Computed values

Formula & Symmetry & Case & Theory & Remark & Result \\
\hline
4H-NbSe2 & P-6m2 & sodium on the niobium site (Na(Nb)) (site 1 of 3), 1 in 16 & r2SCAN+SOC & doubtful: the cells may differ in a second way, such as a distortion that only some of them made, so their differences needn't come from the stated change & DOS near EF (about ±0.4 eV) 0.614 states/eV per atom \\
rhombohedral SrNi4O8 & R-3m & beryllium on the nickel site (Be(Ni)) (site 1 of 2), 1 in 8 & r²SCAN & - & DOS near EF (about ±0.4 eV) 0.415 states/eV per atom; spin polarisation of the electronic states near the Fermi level 42.91 %; M_tot per cell 1.965 μ_B; maximum local spin moment 1.232 μ_B \\
Ta3MoS6Se2 & Imm2 & N substituting for S (site 2 of 3), 1 in 12 & rVV10 & - & DOS near EF (about ±0.4 eV) 0.494 states/eV per atom \\
D022 TaAl3 & I4/mmm & Be substituting for Al (site 1 of 2), 1 in 27 & r2SCAN+SOC & - & DOS near EF (about ±0.4 eV) 0.188 states/eV per atom \\
monoclinic Mg5La2Y & C2/m & - & r²SCAN & - & DOS near EF (about ±0.4 eV) 0.767 states/eV per atom \\
monoclinic CoGa2 & P2_1/m & aluminum on the gallium site (Al(Ga)) (11-fold site), 1 in 24 & GGA-PBEsol & - & DOS near EF (about ±0.4 eV) 0.411 states/eV per atom \\
LaRh2Zn5 & Immm & Ga substituting for Zn (9-fold site), 1 in 20 & r2SCAN+SOC & - & DOS near EF (about ±0.4 eV) 0.458 states/eV per atom \\
IrSn & P-3m1 & Pt substituting for Ir, 1 in 18 & HSE & - & DOS near EF (about ±0.4 eV) 0.316 states/eV per atom \\